- non-crystalline Si₃N₄ with 4.3 surface NH₂ and 4.3 surface NH per square nanometer, MoO2Cl2 adsorbed on a full inhibitor layer of HCOOH (bound by HCOOH + NH2* → CHO2* + NH3; 4.3 per nm²), less one molecule per cell,, 1.16 nm² of surface per supercell: HSE06-D3(BJ)//r2SCAN+rVV10 (remark: not checked against measurements; one patch of a glass that a learned potential made; the slab has a lower form) adsorption energy of the intact molecule, negative when bound -1.25 eV
- amorphous SiO₂ with 4.1 OH/nm², tetrakis(dimethylamido)zirconium adsorbed, 1.45 nm² of surface per supercell: HSE06-D3(BJ)//r2SCAN+rVV10 (remark: not checked against measurements; one patch of a glass that a learned potential made; the slab has a lower form) adsorption energy of the intact molecule, negative when bound -1.42 eV
- amorphous Al₂O₃ with 7.2 OH/nm², dicarbonyl(cyclopentadienyl)(ethyl)ruthenium adsorbed, 1.11 nm² of surface per supercell: r2SCAN+rVV10 (remark: not checked against measurements; includes a surface proton's move; one patch of a glass that a learned potential made; the slab has a lower form) adsorption energy of the intact molecule, negative when bound -0.99 eV
- clean (100) surface of TiN, bis(ethylcyclopentadienyl)ruthenium adsorbed on a full inhibitor layer of thiophene (bound by thiophene → C4H3S* + ½ H2; 3.9 per nm²), 1.78 nm² of surface per supercell: rev-vdW-DF2//r2SCAN+rVV10 (remark: not checked against measurements) adsorption energy of the intact molecule, negative when bound -0.80 eV
- clean Ru(0001) surface, tetrakis(dimethylamido)hafnium adsorbed on a full inhibitor layer of 2,2,6,6-tetramethyl-3,5-heptanedione (enol) (bound by Hthd → C11H19O2* + ½ H2; 1.9 per nm²), less one molecule per cell,, 1.57 nm² of surface per supercell: r2SCAN+rVV10 (remark: not checked against measurements) adsorption energy of the intact molecule, negative when bound -1.18 eV
- clean Cu(111) surface, RuO4 adsorbed on a full inhibitor layer of trichloro(propyl)silane (bound by Si(nPr)Cl3 → SiC3H7Cl2* + Cl*; 2.0 per nm²), less one molecule per cell,, 1.48 nm² of surface per supercell: rev-vdW-DF2//r2SCAN+rVV10 (remark: not checked against measurements) adsorption energy of the intact molecule, negative when bound -2.57 eV
- bare W(110), trichloro(cyclopentadienyl)hafnium adsorbed on a full inhibitor layer of acetic acid (bound by AcOH → C2H3O2* + ½ H2; 7.4 per nm²), less one molecule per cell,, 1.48 nm² cell: rev-vdW-DF2//r2SCAN+rVV10 (remark: not checked against measurements; a better pose may have been missed) adsorption energy of the intact molecule, negative when bound -0.35 eV